Computed values

Task: estimate the PET-OMAD-S (machine-learned potential) result for SrIn5 in P6/mmm.
Answer: lowest optical phonon at the zone centre (negative if imaginary) 39.38 cm⁻¹

Q: What does PET-OMAD-S (machine-learned potential) give for K2CdSiTe4 in I-42m?
A: The lowest optical phonon at the zone centre (negative if imaginary) is 39.78 cm⁻¹.

Q: What does MACE-MPA-0 (machine-learned potential) give for Ba4O3 in P-43m (+3.6% (111) biaxial strain)?
A: The lowest optical phonon at the zone centre (negative if imaginary) is 68.02 cm⁻¹.

Task: estimate the MACE-MPA-0 (machine-learned potential) result for LaSn2Sb in P4/mmm.
Answer: lowest optical phonon at the zone centre (negative if imaginary) 56.66 cm⁻¹

Q: What does PBEsol give for Cu3Au-type Mn3Ge?
A: The lowest optical phonon at the zone centre (negative if imaginary) is 183.8 cm⁻¹.

Task: estimate the PBEsol result for GaAl3As3Sb in P3m1 (+1.2% (0001) biaxial strain).
Answer: lowest optical phonon at the zone centre (negative if imaginary) 42.82 cm⁻¹

Q: What does HSE06 give for Nb3Rh in Fm-3m?
A: The lowest optical phonon at the zone centre (negative if imaginary) is 171.6 cm⁻¹.

Q: What does HSE06+D3 give for AsCl2Br in P1 (under 8 GPa)?
A: The lowest optical phonon at the zone centre (negative if imaginary) is 77.98 cm⁻¹.

Q: What does HSE06 give for D03 Fe3Ge (uniaxial strain ∥ [111]: +2.4%, transverse dimensions constant)?
A: The lowest optical phonon at the zone centre (negative if imaginary) is 162.2 cm⁻¹.

Q: What does SevenNet-0 (machine-learned potential) give for ZrPtPdZn in F-43m?
A: The lowest optical phonon at the zone centre (negative if imaginary) is 46.90 cm⁻¹.

Q: What does r2SCAN give for RuZnGa2 in P4/mmm (remark: doubtful: it relaxed to a cell whose proportions differ from the given one's by over 8%)?
A: The lowest optical phonon at the zone centre (negative if imaginary) is 103.7 cm⁻¹.

Q: What does HSE06 give for MoRu3Al2 in Cmmm?
A: The lowest optical phonon at the zone centre (negative if imaginary) is 126.0 cm⁻¹.

Q: What does r2SCAN give for Ru2AuAl3 in Cmmm?
A: The lowest optical phonon at the zone centre (negative if imaginary) is 104.1 cm⁻¹.

Task: estimate the PET-OMAD-S (machine-learned potential) result for HfRh2Pd in P4/mmm.
Answer: lowest optical phonon at the zone centre (negative if imaginary) 129.1 cm⁻¹

Q: What does HSE06 give for In2SeI4 in I4/mmm?
A: The lowest optical phonon at the zone centre (negative if imaginary) is 19.24 cm⁻¹.

Task: estimate the rVV10 result for copper metasilicate in Pmma (uniaxial strain ∥ [010]: +3%, transverse dimensions constant) (remark: not the ground state).
Answer: lowest optical phonon at the zone centre (negative if imaginary) 39.15 cm⁻¹